Within r2SCAN+U, Mn3(PO4)2 [P21/c] is found to have a Mn 3d PDOS per atom integrated over occupied states of 5.2, an occupied Mn 3d band centre relative to the VBM of -2.36 eV, a P 3p PDOS per atom integrated over occupied states of 1.0, an occupied P 3p band centre relative to the VBM of -6.37 eV, an O 2p PDOS per atom integrated over occupied states of 5.1 and an occupied O 2p band centre relative to the VBM of -4.15 eV. LaMgCu4Al2 [R-3m] was studied in r2SCAN meta-GGA, where its R(450 nm) equals 47 %, its R(550 nm) equals 52 %, its R(633 nm) equals 54 % and its R(650 nm) equals 56 %. Within r2SCAN meta-GGA, CaNiGa4 [Cmcm] is found to have a R(450 nm) of 61 %, a R(550 nm) of 66 %, a R(633 nm) of 68 % and a R(650 nm) of 68 %. Within r2SCAN meta-GGA, Zr6PtZn [I4/mmm] is found to have a ρλ figure of merit along the worst transport axis of 24.8 ×10⁻¹⁶ Ω m². NiAs-type MgTe [P63/mmc] was studied in r2SCAN+rVV10, where its n-type DOS effective mass equals 0.48 m0, its effective density of states at the conduction band edge at 300 K equals 8.2e+18 cm^-3, its energy offset of the second conduction band from the first equals 4.47 eV, its hole effective mass equals 0.54 m0, its density-of-states mass m_d* for holes equals 0.95 m0 and its effective valence band density of states (300 K) equals 2.3e+19 cm^-3. Pt2InGa [Pmmn] was studied in r2SCAN meta-GGA, where its formation energy equals -0.7 eV/atom. Hf3O3N2 [Cm] was studied in r2SCAN+SOC, where its hole-band spin splitting equals 43 meV and its spin-orbit-induced spin splitting in the conduction band equals 0.00 meV. Ag4Au3 [C2/m] was studied in r2SCAN meta-GGA, where its R(450 nm) equals 50 %, its R(550 nm) equals 84 %, its R(633 nm) equals 90 % and its R(650 nm) equals 91 %. Within r2SCAN meta-GGA, Nb4Au2CN [P-3m1] is found to have a volume of 15 Å^3/atom. Within r2SCAN meta-GGA, Y3Cu4As4O2 [I4/mmm] is found to have a lightness (L*) of 73, a CIE 1976 a* coordinate of -4, a CIELAB b* of 4 and a metric chroma C*_ab of 5. Within r2SCAN meta-GGA, BaNiAl4 [Pmma] is found to have a spectral position of the reflectivity minimum of 630 nm and a R_min at the reflectivity dip of 51 %. Within r2SCAN meta-GGA, Ni9Cu2Ga [P4/mmm] is found to have an interband contribution to ε_2 at 3 eV of 9.7 and an interband contribution to ε_2 at 5 eV of 7.0. Within r2SCAN meta-GGA, CdPuO4(OH)2 [P1] is found to have a formation energy of -1.5 eV/atom. NaAg2UCl8 [P-1] was studied in r2SCAN+U, where its μ_0M equals 0.034 T. Fe4Pd5Ag [P4/mmm] was studied in r2SCAN meta-GGA, where its average volume of iron atoms by Bader partitioning equals 11.1 Å^3, its average volume of palladium atoms by Bader partitioning equals 16.4 Å^3 and its average volume of silver atoms by Bader partitioning equals 15.7 Å^3. Na4BiH [C2/m] was studied in r2SCAN+rVV10, where its n-type DOS effective mass equals 0.49 m0, its effective density of states at the conduction band edge at 300 K equals 8.7e+18 cm^-3, its energy offset of the second conduction band from the first equals 0.73 eV, its hole effective mass equals 0.69 m0, its density-of-states mass m_d* for holes equals 1.4 m0 and its effective valence band density of states (300 K) equals 3.9e+19 cm^-3. Cs4RbK3Br8 [R-3m] was studied in r2SCAN+rVV10, where its energy above the ground-state hull equals 31 meV/atom, its cohesive energy of the solid equals 3.15 eV/atom and its density equals 3.45 g/cm^3. Ca6RhSb2 [P-62m] was studied in r2SCAN+rVV10, where its elastic stiffness constant C11 equals 74.3 GPa, its elastic stiffness constant C12 equals 28.8 GPa, its elastic stiffness constant C13 equals 25.9 GPa, its elastic stiffness constant C33 equals 68.1 GPa and its elastic stiffness constant C44 equals 27.4 GPa. KRuIO6 [P312] was studied in r2SCAN meta-GGA, where its O 2p PDOS per atom integrated over occupied states equals 4.8 and its occupied O 2p band centre relative to the VBM equals -4.12 eV. BaIr2PdGa4 [R-3m] was studied in r2SCAN meta-GGA, where its Ga 4s PDOS per atom integrated over occupied states equals 1.2, its band center ε_4s − E_F of occupied Ga states equals -6.77 eV, its Ga 4p PDOS per atom integrated over occupied states equals 2.2 and its band center ε_4p − E_F of occupied Ga states equals -3.71 eV. PbZn(SeO4)2 [R-3] was studied in r2SCAN meta-GGA, where its shortest Se–O distance equals 1.65 Å, its shortest Zn–O distance equals 2.09 Å and its shortest Pb–O distance equals 2.88 Å. Recoil-free γ-ray resonance absorption by tin-119 in Mg8CoSn2 [C2/m] was studied in r2SCAN meta-GGA, where its Sn isomer shift relative to CaSnO3 or SnO2 equals 2.00 mm/s, its QS(Sn) equals 0.20 mm/s, its principal EFG component V_zz at the Sn site equals -2.38 ×10²¹ V/m² and its (V_xx − V_yy)/V_zz at the Sn site equals 0.34. Within r2SCAN meta-GGA, Ca3In2P4 [C2/c] is found to have a shear modulus G of 26.4 GPa, an elastic modulus (E) of 66.6 GPa, a lateral contraction ratio ν of 0.26, a density of 3.48 g/cm^3, an inverse volume compressibility of 39.5 GPa and a universal elastic anisotropy (A_U) of 2.1. Sr2Ag7 [R-3m] was studied in r2SCAN meta-GGA, where its average net Bader charge per Sr atom equals 1.37 e and its average net Bader charge per Ag atom equals -0.39 e. C12H4Br4O2 [P21/c] was studied in r2SCAN+rVV10, where its principal EFG component V_zz at the O site equals -17.9 ×10²¹ V/m², its (V_xx − V_yy)/V_zz at the O site equals 0.17, its O quadrupolar coupling magnitude equals 11.1 MHz and its highest O NQR frequency equals 3.31 MHz. Ti4PdAg [P4/mmm] was studied in r2SCAN meta-GGA, where its unscreened Drude plasma energy equals 3.36 eV, its lowest of the three principal unscreened plasma energies equals 3.27 eV, its lowest plasmon excitation energy equals 11.59 eV, its quasi-static Q_LSPR (−ε_1/ε_2) at 633 nm equals 0.03, its solar-weighted absorptance of an optically thick sample equals 40 % and its visible transmittance T_vis at a film thickness of 10 nm equals 16 %. Rb2HgAcF8 [P-1] was studied in r2SCAN meta-GGA, where its net magnetization equals 0.1 μ_B/atom. La2Zr2O5Se2 [I4/mmm] was studied in r2SCAN meta-GGA, where its elastic stiffness constant C11 equals 215 GPa, its elastic stiffness constant C12 equals 72.1 GPa, its elastic stiffness constant C13 equals 76.4 GPa, its elastic stiffness constant C33 equals 142 GPa, its elastic stiffness constant C44 equals 34.3 GPa and its elastic stiffness constant C66 equals 87.9 GPa. YSc2PtAu2In3 [Amm2] was studied in r2SCAN meta-GGA, where its spectral position of the reflectivity minimum equals 440 nm and its R_min at the reflectivity dip equals 44 %. Within r2SCAN meta-GGA, SrCa2LaS4 [P2/m] is found to have a shear modulus G of 40.5 GPa, an elastic modulus (E) of 100 GPa, a lateral contraction ratio ν of 0.24, a density of 3.66 g/cm^3, an inverse volume compressibility of 63.6 GPa and a universal elastic anisotropy (A_U) of 0.63. Lu3Y5O12 [P1] was studied in r2SCAN meta-GGA, where its average net Bader charge per Lu atom equals 2.18 e, its average net Bader charge per Y atom equals 2.21 e and its average net Bader charge per O atom equals -1.47 e. Fe3Rh [P4/mmm] was studied in r2SCAN meta-GGA, where its formation energy equals -0.2 eV/atom.